Crystal, Symmetry, System, Functional, ΔE_sub [eV]
KLaTi2O6, No. 123, "Ba dopant on a K site (Ba_K), 1 of 4 replaced", PET-OMat-S (machine-learned potential), -1.93
VSSe, No. 186, "Cl dopant on a S site (Cl_S), 1 of 8 replaced", PBE+D3(BJ), -0.31